Simulation summary

According to GGA-PBE, a bismuth-on-tantalum substitution (BiTa) (3-fold site) in orthorhombic Ta₃CN₂ (Amm2) (16.7% Bi-doped) has a lattice constant a of 2.901 Å, a lattice constant b of 9.523 Å, a lattice constant c of 5.409 Å, a mean distance from the doped site to its 3 nearest neighbours of 2.466 Å and a change in volume per atom of 5.622 %.